DFT results

Compound & Space group & Theory & Remark & Formation energy [eV per atom] \\
\hline
Au1 O6 Ti2 Y1 & Pmn21 & DFT-PBEsol & - & -2.67 \\
NaAg4Sb2 & R-3m & WC & doubtful: it includes the strain energy of another functional's geometry & -0.08 \\
KBiHf2O6 & P4/mmm & DFT-r2SCAN & - & -2.90 \\
Mn3Ge & Pm-3m & RPBE & - & -0.03 \\